1. ordered AlIn0.5Ga0.5O3 (space group R3): MACE-MPA-0+D3(BJ) (machine-learned potential) bulk modulus 201 GPa
2. Ni2Cu3 (space group C2/m): EAM (force field) bulk modulus 150 GPa
3. ordered In0.2Ga0.4Al0.4P (space group Cm): GFN1-xTB (tight binding) bulk modulus 71 GPa
4. Hf2Zr2CN3 (space group R-3m): PET-MAD-S 1.6 (machine-learned potential) bulk modulus 204 GPa
5. CuAg3 (space group Pm-3m): EAM (force field) bulk modulus 119 GPa
6. ZrSiO4 (zirconium silicate) (space group C2): PET-OMat-S (machine-learned potential) bulk modulus 58 GPa [experiment: ZrSiO4 (phase not stated): bulk modulus = 228 GPa]
7. In2Sc5N7 (space group C2/m): PET-MAD-S 1.6+D3(BJ) (machine-learned potential) bulk modulus 199 GPa
8. ScSbSe2Te (space group R3m): PBE+D3(BJ) bulk modulus 40 GPa